Relaxed structures from a DFT study of these cases:
- an O vacancy with added H near the interface of amorphous HfO2 on amorphous Al2O3
- an O vacancy near the interface of amorphous HfO2 on amorphous Al2O3

They can include metastable forms and reference structures, such as a clean host or a free molecule. Learned potentials proposed many of the starting structures, and made any amorphous part.

A periodic cell (Al52HHf40O157, charge +3), relaxed in r2SCAN:
250
Lattice="11 0 0 0 11 0 0 0 23.3476" pbc="T T T"
Al 7.698 5.691 0.031
Al 3.461 7.232 0.028
O 0.707 4.552 0.173
Hf 10.907 6.568 0.302
O 2.247 0.23 0.418
Hf 1.097 9.524 0.367
Hf 4.788 2.264 0.529
O 9.669 2.995 0.544
O 3.794 5.559 0.59
O 6.821 7.154 0.649
Hf 8.123 1.769 0.768
O 9.644 7.986 1.145
Hf 7.829 8.886 1.07
Hf 4.406 10.048 1.094
O 8.461 10.885 1.319
O 1.236 7.736 1.491
O 4.273 7.903 1.471
O 0.949 1.984 1.619
O 7.459 4.958 1.64
Hf 5.385 5.827 1.929
O 6.168 9.788 1.94
O 4.277 1.022 1.978
O 5.05 3.728 2.006
O 10.155 5.58 2.034
Hf 0.005 3.747 2.171
O 0.453 10.074 2.186
O 6.924 1.704 2.473
O 3.058 9.907 2.628
Hf 2.294 0.821 2.727
O 1.675 4.335 2.947
Hf 10.634 8.331 2.983
O 8.41 9.063 3.12
Hf 2.843 7.951 3.243
O 3.861 6.246 3.339
Hf 8.451 5.263 3.402
Hf 7.371 10.903 3.408
O 6.586 6.464 3.537
O 9.545 3.459 3.563
Hf 5.367 2.661 3.757
O 1.133 7.147 3.941
O 3.51 1.898 4.091
O 9.463 6.994 4.088
O 9.065 0.524 4.366
O 1.345 0.826 4.447
O 7.099 3.903 4.37
Hf 2.616 4.982 4.506
O 4.56 4.302 4.632
Hf 7.594 7.961 4.729
O 6.439 9.728 4.764
O 10.844 9.11 4.869
O 6.587 1.447 5.03
Hf 8.497 2.429 5.071
O 3.359 8.389 5.075
Hf 10.839 0.027 5.428
O 1.943 3.435 5.582
Hf 5.891 5.573 5.577
O 7.947 5.965 5.556
Hf 10.907 7.15 5.902
O 5.923 7.552 5.936
O 4.307 0.223 6.003
O 10.38 5.074 6.044
Hf 2.734 1.556 6.079
O 10.404 1.971 6.09
O 1.679 5.966 6.106
Hf 4.792 9.278 6.087
O 8.672 8.591 6.223
O 4.505 2.727 6.754
O 1.54 10.956 6.787
O 8.359 3.181 6.878
O 4.22 5.658 6.926
Hf 5.784 1.174 7.211
Hf 0.899 4.146 7.168
O 1.14 8.189 7.246
O 7.902 0.807 7.306
Hf 8.699 5.159 7.314
O 6.613 4.932 7.358
O 10.069 10.573 7.395
Hf 2.807 6.979 7.621
Hf 8.082 9.821 7.572
O 9.91 6.905 7.737
O 6.05 10.108 7.683
O 1.815 2.402 7.85
O 3.825 8.8 7.867
Hf 9.62 1.732 7.981
Hf 5.018 4.089 8.185
Hf 0.84 9.902 8.335
O 10.231 3.78 8.461
O 1.986 5.189 8.505
O 4.048 0.793 8.584
O 6.171 2.477 8.784
O 0.163 0.809 9.331
O 8.413 5.613 9.31
O 8.623 9.219 9.356
Hf 4.376 10.049 9.515
O 3.853 3.221 9.644
O 3.138 6.98 9.611
Hf 2.326 1.655 9.691
O 8.928 1.975 9.848
Hf 9.631 7.245 9.762
O 2.225 10.393 9.752
O 0.367 8.443 9.926
O 5.872 8.595 10.042
O 5.061 5.363 10.059
Hf 9.164 3.966 10.328
O 6.018 0.087 10.41
Hf 2.932 4.955 10.356
O 1.586 3.518 10.579
Hf 5.571 2.074 10.758
O 7.261 3.764 10.931
O 10.426 5.72 10.904
Hf 4.651 7.315 10.939
Hf 7.429 9.626 11.006
Hf 10.255 0.936 11.201
O 3.735 1.234 11.233
O 3.608 9.027 11.337
O 8.562 7.786 11.402
Hf 1.499 8.985 11.538
O 8.41 0.231 11.744
O 1.258 1.354 11.72
Al 6.106 4.84 11.654
O 10.233 2.952 11.805
O 3.187 6.139 12.02
O 6.21 6.582 12.022
O 10.954 10.113 12.087
Al 0.991 3.167 12.176
O 4.731 3.768 12.178
O 6.51 1.808 12.59
Al 10.765 6.061 12.595
Al 2.778 1.105 12.746
O 0.987 7.387 12.794
Al 7.647 7.228 12.855
O 7.137 9.032 12.929
O 0.823 4.731 13.098
Al 8.142 1.286 13.236
O 9.075 5.963 13.32
O 2.073 10.374 13.335
O 9.941 0.915 13.538
O 2.251 2.777 13.479
O 6.692 4.6 13.483
Al 2.58 6.568 13.636
O 4.229 0.486 13.667
Al 5.049 4.181 13.91
Al 0.295 10.716 13.862
Al 5.672 1.327 14.034
Al 8.268 4.528 14.122
O 8.638 2.827 14.167
O 3.365 8.06 14.196
Al 3.601 9.893 14.332
O 4.366 5.721 14.384
O 7.125 0.383 14.53
O 6.889 7.172 14.624
Al 6.899 9.609 14.564
Al 1.522 4.024 14.694
Al 5.017 7.364 14.805
Al 10.203 2.138 14.894
O 5.245 9.266 14.936
O 0.794 1.153 15.042
O 5.25 2.736 15.086
O 1.908 5.78 15.157
O 10.642 9.672 15.151
O 10.807 3.822 15.359
O 8.398 5.189 15.805
O 8.097 9.104 15.786
O 3.101 10.821 15.839
Al 8.162 7.268 15.889
Al 2.167 1.364 16.062
O 2.342 3.18 16.075
O 9.949 7.086 16.096
O 9.501 1.237 16.24
Al 10.21 5.201 16.386
Al 10.99 8.505 16.428
Al 9.199 10.432 16.355
O 4.657 7.291 16.647
H 4.024 8.024 16.666
Al 5.53 2.507 16.862
Al 2.049 6.215 16.867
O 1.604 7.964 17.139
O 7.207 3.076 17.169
O 5.388 0.857 17.447
Al 7.771 4.817 17.445
O 0.539 5.621 17.433
Al 3.965 10.759 17.36
Al 8.38 1.737 17.457
O 7.303 6.794 17.457
O 7.908 0.043 17.586
O 10.302 9.738 17.598
O 2.751 1.502 17.797
Al 2.628 3.392 17.826
O 4.56 3.532 17.874
O 5.132 9.482 17.916
O 9.499 4.466 17.989
Al 5.791 7.837 18.036
O 2.996 5.337 18.084
O 2.617 10.175 18.383
Al 6.492 10.539 18.449
O 1.107 3.554 18.813
Al 4.589 5.029 18.788
Al 1.896 8.675 18.763
O 8.993 2.033 19.056
Al 0.117 5.046 19.058
O 7.484 5.016 19.212
O 5.306 6.582 19.201
O 7.109 8.731 19.169
Al 10.558 10.449 19.212
Al 7.834 6.837 19.362
Al 2.463 0.615 19.458
O 0.647 0.795 19.57
Al 8.754 3.76 19.629
O 9.513 6.988 19.578
O 0.483 9.044 19.738
O 2.884 7.973 20.015
O 6.561 0.39 20.054
O 0.88 6.323 20.1
Al 0.778 2.503 20.215
O 2.582 2.188 20.294
O 9.237 10.656 20.338
Al 8.133 1.212 20.466
O 10.298 4.041 20.521
O 4.956 4.432 20.454
Al 10.769 7.645 20.543
O 3.578 10.765 20.652
O 7.73 2.971 20.822
Al 2.448 6.438 20.931
O 7.131 7.067 21.016
Al 7.052 8.817 21.012
Al 5.624 6.113 21.079
Al 3.597 3.243 21.189
Al 3.799 8.99 21.181
Al 5.184 0.322 21.299
O 2.596 4.705 21.254
O 5.487 9.42 21.411
O 5.021 2.181 21.453
Al 6.305 3.45 21.619
O 4.235 7.015 21.729
O 0.438 2.42 21.983
Al 9.333 10.526 22.123
O 8.386 0.994 22.235
O 10.907 8.159 22.242
O 6.399 5.068 22.337
Al 10.344 3.861 22.429
O 8.127 9.261 22.365
O 9.355 5.465 22.703
O 1.896 6.578 22.672
O 10.878 10.903 22.843
O 3.071 8.991 22.873
O 3.176 3.086 23.019
O 5.201 0.334 23.086
Al 2.449 4.747 23.085
Al 0.908 1.344 23.304
O 6.631 2.757 23.276

A periodic cell (Al52HHf40O157, charge +3), relaxed in r2SCAN:
250
Lattice="11 0 0 0 11 0 0 0 23.3476" pbc="T T T"
O 6.689 2.818 0.036
Al 3.549 7.245 0.009
O 0.773 4.576 0.131
Al 7.766 5.73 0.05
Hf 10.986 6.603 0.299
O 2.319 0.25 0.415
Hf 1.167 9.553 0.361
Hf 4.818 2.27 0.545
O 9.74 3.01 0.485
O 3.883 5.557 0.554
O 6.912 7.211 0.608
Hf 8.193 1.789 0.813
Hf 7.913 8.915 1.114
Hf 4.467 10.053 1.109
O 9.747 8.047 1.158
O 8.531 10.915 1.378
O 1.326 7.766 1.478
O 4.34 7.898 1.47
O 1.023 2.021 1.605
O 7.486 4.998 1.647
Hf 5.411 5.828 1.944
O 4.32 1.041 2.006
O 5.065 3.74 2.023
O 10.202 5.606 2.024
O 6.227 9.805 1.957
Hf 0.047 3.777 2.148
O 0.569 10.105 2.215
O 6.971 1.723 2.507
Hf 2.308 0.805 2.739
O 3.149 9.911 2.662
O 1.69 4.381 2.964
Hf 10.689 8.374 3.009
Hf 2.878 7.953 3.238
O 8.451 9.082 3.154
O 3.889 6.239 3.343
Hf 8.486 5.283 3.408
Hf 7.392 10.922 3.436
O 9.569 3.467 3.527
O 6.615 6.494 3.536
Hf 5.366 2.648 3.762
O 1.146 7.208 3.933
O 3.505 1.901 4.102
O 9.489 7.012 4.093
O 9.073 0.556 4.392
O 7.12 3.929 4.357
O 1.339 0.843 4.455
Hf 2.637 4.987 4.536
O 4.579 4.289 4.639
Hf 7.61 7.973 4.746
O 6.466 9.742 4.797
O 10.826 9.146 4.896
O 6.592 1.466 5.05
Hf 8.499 2.466 5.065
O 3.361 8.345 5.099
Hf 10.836 0.059 5.454
O 1.936 3.44 5.583
Hf 5.893 5.587 5.566
O 7.95 5.98 5.564
Hf 10.844 7.167 5.928
O 5.926 7.563 5.941
O 4.298 0.226 5.993
O 10.326 5.075 6.044
Hf 2.723 1.563 6.095
O 10.391 2.009 6.125
O 1.623 5.973 6.079
Hf 4.783 9.283 6.089
O 8.686 8.568 6.26
O 4.484 2.729 6.762
O 1.512 10.967 6.807
O 8.31 3.182 6.881
O 4.177 5.651 6.881
Hf 0.841 4.141 7.143
Hf 5.753 1.176 7.234
O 1.097 8.202 7.248
Hf 8.665 5.16 7.341
O 7.857 0.806 7.368
O 6.583 4.957 7.357
O 10.025 10.588 7.41
Hf 2.774 6.996 7.572
Hf 8.046 9.816 7.589
O 6.017 10.102 7.691
O 1.764 2.41 7.843
O 9.888 6.892 7.782
O 3.784 8.82 7.847
Hf 9.568 1.746 8.008
Hf 4.99 4.104 8.183
Hf 0.784 9.905 8.343
O 10.171 3.802 8.473
O 1.901 5.22 8.47
O 4 0.793 8.568
O 6.129 2.498 8.808
O 0.104 0.826 9.348
O 8.348 5.633 9.334
O 8.523 9.21 9.387
O 3.143 6.971 9.546
Hf 4.311 10.043 9.509
O 3.774 3.234 9.597
Hf 2.258 1.665 9.681
O 2.163 10.41 9.744
Hf 9.532 7.271 9.801
O 8.879 1.993 9.877
O 0.286 8.453 9.93
O 5.018 5.35 10.069
O 5.799 8.59 10.057
Hf 2.858 4.961 10.289
O 5.942 0.085 10.42
Hf 9.12 3.986 10.359
O 1.508 3.533 10.564
Hf 5.509 2.078 10.768
O 7.239 3.786 10.985
O 10.32 5.759 10.964
Hf 4.58 7.307 10.953
Hf 7.325 9.635 11.06
Hf 10.19 0.952 11.226
O 3.665 1.252 11.207
O 3.516 9.017 11.296
O 8.468 7.841 11.485
Hf 1.422 8.998 11.54
O 1.196 1.367 11.735
Al 6.039 4.829 11.676
O 8.347 0.213 11.77
O 10.187 2.97 11.835
O 3.074 6.131 11.955
O 4.693 3.7 12.131
O 6.126 6.558 12.056
O 10.881 10.128 12.089
Al 0.952 3.192 12.179
O 6.46 1.789 12.597
Al 10.674 6.094 12.649
Al 2.72 1.109 12.729
O 0.923 7.411 12.819
Al 7.508 7.263 12.902
O 6.869 9.029 12.99
O 0.76 4.761 13.107
Al 8.081 1.265 13.274
O 2.001 10.336 13.31
O 2.249 2.823 13.444
O 8.958 6.008 13.381
O 6.571 4.578 13.546
O 4.19 0.39 13.563
O 9.874 0.912 13.555
Al 2.507 6.555 13.586
Al 4.927 4.042 13.882
Al 0.246 10.724 13.873
Al 5.606 1.238 14.007
Al 8.171 4.527 14.135
O 3.491 8.033 14.064
O 8.582 2.834 14.191
O 4.177 5.558 14.296
Al 3.511 9.878 14.311
O 7.058 0.34 14.536
Al 1.478 4.082 14.695
O 6.672 7.22 14.742
Al 6.735 9.57 14.677
Al 10.171 2.159 14.893
Al 4.823 7.099 14.916
O 0.779 1.195 14.979
O 5.128 2.612 15.057
O 1.826 5.862 15.151
O 10.645 9.658 15.177
O 10.743 3.868 15.368
O 5.084 9.505 15.352
O 8.095 9.077 15.717
O 8.268 5.245 15.816
O 3.009 10.824 15.781
Al 8.082 7.264 15.931
Al 2.148 1.365 16.048
O 2.292 3.225 16.03
O 9.517 1.203 16.23
O 9.884 7.085 16.166
Al 9.206 10.392 16.324
Al 10.244 5.262 16.434
Al 10.985 8.484 16.472
O 4.305 6.978 16.624
Al 5.441 2.334 16.831
Al 2.208 6.282 16.857
O 7.165 2.892 17.024
Al 4.289 10.293 16.953
O 1.587 7.986 17.149
Al 7.777 4.536 17.33
O 5.337 0.681 17.398
Al 8.361 1.637 17.431
O 0.61 5.635 17.45
O 7.897 10.976 17.531
O 7.257 6.999 17.568
O 10.284 9.732 17.622
O 2.619 1.589 17.743
Al 2.518 3.393 17.79
O 4.578 3.472 17.819
Al 5.477 7.514 17.803
O 9.458 4.489 17.965
O 5.399 9.232 17.996
O 2.911 5.217 18.148
O 2.945 10.114 18.234
Al 6.619 10.414 18.564
Al 2.037 8.737 18.704
Al 4.499 4.918 18.77
O 1.037 3.518 18.87
O 8.97 2.039 19.014
O 7.347 4.698 19.048
Al 0.192 5.092 19.105
O 5.199 6.465 19.175
Al 8.009 7.383 19.201
Al 10.664 10.46 19.212
Al 2.729 0.586 19.254
O 7.573 9.089 19.438
O 0.88 0.692 19.534
H 6.556 4.304 19.47
O 9.635 6.995 19.511
Al 8.86 3.735 19.611
O 0.602 9.052 19.69
O 6.603 0.495 20.048
O 2.969 8.009 20.002
O 0.98 6.329 20.145
O 2.791 2.184 20.189
Al 1 2.351 20.18
O 5.141 4.348 20.39
O 9.435 10.836 20.4
Al 8.192 1.239 20.494
O 10.258 4.231 20.542
Al 10.888 7.669 20.518
O 3.706 10.775 20.61
O 7.166 7.085 20.784
O 7.865 3.016 20.897
Al 2.565 6.475 20.912
Al 5.693 6.121 20.995
Al 7.148 8.814 21.148
Al 3.72 3.226 21.182
O 2.797 4.737 21.215
Al 3.893 9.023 21.164
Al 5.279 0.344 21.319
O 5.585 9.443 21.465
O 5.133 2.205 21.556
Al 6.439 3.448 21.737
O 4.339 7.037 21.71
O 0.522 2.446 21.901
O 0.006 8.191 22.226
Al 9.408 10.588 22.157
O 8.338 0.974 22.288
O 6.506 5.126 22.288
Al 10.395 3.916 22.373
O 8.272 9.262 22.419
O 9.416 5.535 22.737
O 1.992 6.582 22.654
O 3.15 9.007 22.864
O 10.936 10.966 22.899
O 3.197 3.072 22.995
Al 2.524 4.762 23.043
O 5.258 0.349 23.116
Al 0.999 1.401 23.284

A periodic cell (Al52HHf40O157, charge +3), relaxed in r2SCAN:
250
Lattice="11 0 0 0 11 0 0 0 23.3476" pbc="T T T"
Al 3.475 7.239 0.029
O 0.714 4.581 0.152
Hf 10.914 6.605 0.293
O 2.306 0.257 0.436
Hf 1.166 9.548 0.383
Hf 4.816 2.249 0.502
O 9.682 3.032 0.546
O 3.775 5.573 0.629
O 6.808 7.21 0.593
Hf 8.172 1.766 0.801
Hf 4.45 10.045 1.118
O 9.691 8.031 1.188
Hf 7.857 8.893 1.162
O 8.47 10.884 1.39
O 1.281 7.761 1.49
O 4.291 7.905 1.48
O 0.983 2.017 1.617
O 7.443 5.022 1.611
Hf 5.383 5.837 1.925
O 4.322 1.043 1.991
O 5.068 3.732 1.971
O 10.183 5.613 2.049
O 6.176 9.781 2.039
Hf 0.026 3.784 2.161
O 0.529 10.1 2.216
O 6.965 1.726 2.504
Hf 2.303 0.824 2.728
O 3.106 9.92 2.651
O 1.686 4.384 2.961
Hf 10.676 8.357 3.009
Hf 2.862 7.963 3.246
O 8.431 9.085 3.185
Hf 8.457 5.294 3.365
O 3.902 6.269 3.391
O 9.547 3.486 3.539
O 6.609 6.516 3.519
Hf 7.373 10.927 3.453
Hf 5.348 2.656 3.715
O 1.144 7.189 3.95
O 3.493 1.899 4.088
O 9.477 7.008 4.103
O 7.09 3.938 4.328
O 9.063 0.576 4.377
O 1.325 0.855 4.442
Hf 2.615 5.011 4.533
O 4.552 4.279 4.612
Hf 7.611 7.967 4.764
O 10.816 9.145 4.894
O 6.538 9.776 4.915
O 6.564 1.486 5.035
Hf 8.479 2.483 5.048
O 3.347 8.399 5.092
Hf 10.821 0.064 5.428
Hf 5.868 5.586 5.525
O 1.919 3.453 5.578
O 7.927 5.969 5.555
Hf 10.818 7.165 5.932
O 5.907 7.563 5.925
O 4.281 0.226 5.989
O 10.307 5.073 6.046
Hf 2.705 1.57 6.073
O 10.382 2.015 6.112
O 1.598 5.974 6.105
Hf 4.777 9.284 6.106
O 8.71 8.504 6.296
O 4.447 2.732 6.739
O 4.153 5.671 6.842
O 1.498 10.973 6.79
O 8.298 3.188 6.873
Hf 0.835 4.149 7.143
Hf 5.746 1.189 7.191
O 1.089 8.204 7.249
O 7.846 0.806 7.314
O 6.547 4.95 7.328
Hf 8.639 5.162 7.326
O 10.005 10.584 7.386
Hf 2.753 6.994 7.588
Hf 8.024 9.814 7.55
O 5.992 10.127 7.72
O 1.757 2.415 7.837
O 9.912 6.854 7.807
O 3.782 8.809 7.857
Hf 9.549 1.742 7.978
Hf 4.942 4.114 8.137
Hf 0.776 9.913 8.318
O 10.159 3.801 8.472
O 1.963 5.182 8.468
O 3.982 0.813 8.565
O 6.11 2.507 8.757
O 0.099 0.82 9.309
O 8.319 5.636 9.328
O 8.498 9.209 9.356
Hf 4.311 10.07 9.497
O 3.795 3.242 9.613
O 3.069 7 9.585
Hf 2.266 1.673 9.668
O 2.156 10.407 9.732
Hf 9.512 7.27 9.799
O 8.869 1.977 9.851
O 0.263 8.467 9.934
O 5.004 5.398 10.027
O 5.786 8.614 10.049
Hf 9.105 3.977 10.326
Hf 2.875 4.97 10.319
O 5.945 0.111 10.405
O 1.518 3.551 10.571
Hf 5.506 2.105 10.72
O 7.201 3.763 10.91
Hf 4.556 7.344 10.946
O 10.282 5.762 10.979
Hf 7.314 9.64 11.035
Hf 10.218 0.928 11.176
O 3.671 1.272 11.211
O 3.513 9.055 11.318
O 8.453 7.859 11.485
Hf 1.415 9.008 11.515
Al 6.058 4.879 11.589
O 8.371 0.211 11.737
O 1.207 1.357 11.668
O 10.166 2.943 11.797
O 3.095 6.155 11.988
O 6.128 6.605 12.007
O 4.701 3.78 12.115
O 10.889 10.12 12.115
Al 0.915 3.183 12.159
O 6.465 1.794 12.555
Al 2.715 1.112 12.719
Al 10.671 6.122 12.657
O 0.942 7.426 12.817
Al 7.492 7.284 12.913
O 6.873 9.076 12.991
Al 8.102 1.326 13.148
O 0.71 4.749 13.095
O 8.982 6.078 13.443
O 1.992 10.417 13.368
O 9.916 0.943 13.517
O 2.124 2.756 13.474
O 6.654 4.665 13.453
O 4.206 0.447 13.584
Al 2.546 6.622 13.608
Al 5.015 4.178 13.835
Al 0.232 10.707 13.915
Al 5.623 1.31 13.993
O 8.578 2.855 14.133
O 3.491 8.111 14.127
Al 8.199 4.574 14.176
O 4.225 5.647 14.319
Al 3.514 9.959 14.369
O 7.13 0.413 14.546
Al 1.433 4.109 14.666
O 6.649 7.264 14.74
Al 6.742 9.582 14.677
Al 10.156 2.182 14.84
O 5.235 2.761 14.952
Al 4.819 7.172 14.986
O 1.858 5.87 15.133
O 0.629 1.15 15.219
O 10.638 9.572 15.183
O 10.692 3.852 15.361
O 5.113 9.614 15.384
H 8.241 0.974 15.468
O 8.083 9.035 15.719
O 3.014 10.92 15.818
O 8.226 5.229 15.874
O 9.138 1.064 15.994
O 2.211 3.256 16.015
Al 8.066 7.194 15.964
Al 2.122 1.417 16.125
O 9.902 7.026 16.268
Al 9.229 10.205 16.37
Al 10.2 5.184 16.52
Al 0.042 8.396 16.485
Al 5.652 2.618 16.689
O 4.251 7.079 16.697
Al 2.333 6.226 16.857
Al 4.369 10.498 16.981
O 7.411 2.819 17.051
O 5.208 1.044 17.222
O 1.606 7.895 17.199
O 5.614 4.318 17.312
Al 7.463 4.634 17.422
O 0.75 5.39 17.431
O 7.186 6.984 17.538
Al 8.38 1.531 17.601
O 10.373 9.708 17.619
O 7.986 10.842 17.674
O 2.485 1.773 17.84
Al 1.999 3.561 17.767
Al 5.486 7.608 17.858
O 9.477 4.465 18.005
O 5.471 9.368 18.007
O 3.101 4.973 18.051
O 2.95 10.188 18.22
Al 4.737 4.952 18.669
Al 2.085 8.759 18.693
Al 6.868 10.113 18.794
O 9.126 1.972 19.084
O 0.822 3.549 19.064
O 7.483 5.03 19.189
Al 10.948 5.162 19.187
O 5.212 6.559 19.246
Al 10.669 10.394 19.249
Al 2.681 0.631 19.291
Al 7.921 6.849 19.348
O 9.675 6.809 19.512
O 7.601 8.707 19.54
O 0.83 0.652 19.572
Al 8.747 3.768 19.604
O 0.624 8.999 19.68
O 2.982 7.989 19.982
O 6.678 0.352 20.086
O 0.988 6.309 20.12
O 2.666 2.127 20.319
Al 0.898 2.3 20.264
O 5.028 4.283 20.317
O 9.391 10.676 20.397
Al 8.238 1.184 20.523
Al 10.881 7.634 20.505
O 3.702 10.737 20.603
O 7.704 2.897 20.737
O 10.069 4.258 20.654
Al 2.544 6.452 20.925
Al 5.612 6.023 21.023
O 7.186 6.884 21.07
Al 3.647 3.229 21.171
Al 3.883 8.987 21.166
Al 5.278 0.278 21.303
O 2.729 4.727 21.274
Al 7.142 8.618 21.259
O 5.588 9.356 21.423
O 5.044 2.138 21.513
Al 6.338 3.384 21.611
O 4.278 6.989 21.74
O 0.42 2.434 21.962
O 10.909 8.192 22.207
Al 9.418 10.491 22.167
O 8.466 0.969 22.282
Al 10.313 3.919 22.418
O 6.303 4.991 22.354
O 8.22 9.239 22.485
O 1.918 6.603 22.654
O 9.335 5.547 22.791
O 3.129 9.006 22.864
O 10.943 10.927 22.893
O 3.177 3.07 23.024
O 5.272 0.288 23.102
Al 2.469 4.75 23.076
Al 0.968 1.387 23.303
O 6.688 2.715 23.277
Al 7.64 5.73 23.316
